one F atom on free-standing monolayer h-BN with a single B vacancy, where it lands by HSE06-D3(BJ) on r²SCAN+rVV10 geometries → size of the largest atomic moment that opposes the main one (in its PAW sphere) 0.62 μB, size of the largest atomic moment (in its PAW sphere) 0.62 μB, calculated band gap at Γ for a periodic sheet of 71 atoms 2.94 eV